First-principles data

Sn₅Li₂ in P4/mbm, tetragonal, (100) surface, slab thickness = 5.1 Å by PBEsol → surface energy 0.51 J/m2
In₃Sb₃SeS₈ in Cm, monoclinic by MACE-MPA-0+D3(BJ) (machine-learned potential) → polycrystalline shear modulus in the Voigt-Reuss-Hill approximation 20.06 GPa, modulus of elasticity (Hill average) 51.73 GPa, ω_max(Γ) of the simulation cell 298.9 cm^-1, Hill-averaged Poisson ratio 0.289
Al₂Ga₃P₄As in R3m, rhombohedral by PBE → mean atomic volume 21.4 Å³ per atom
GaAlNi₁₂Si₂ in I4/mmm, tetragonal by LDA (remark: doubtful) → density of states N(E) averaged over approximately E_F ± 0.4 eV 0.708 states/eV per atom
Ru₂LaRbO₆ in P4/mmm, tetragonal, neutral V_{O} defect (site 3 of 3), 30-atom supercell by PBE (remark: doubtful) → total magnetic moment per cell 2.292 Bohr magnetons, maximum local spin moment 1.495 Bohr magnetons
AlNbN2 in R-3m, (11-20) surface, 5.8 Å film by r2SCAN → surface energy 2.92 J/m2
RuNi in P4/mmm, tetragonal, (110) surface, slab thickness = 10.9 Å by PBEsol → density of states N(E) averaged over approximately E_F ± 0.2 eV 1.489 states/eV per atom
TaHfC₂ in R-3m, rhombohedral by PBEsol → density of states N(E) averaged over approximately E_F ± 0.4 eV 0.268 states/eV per atom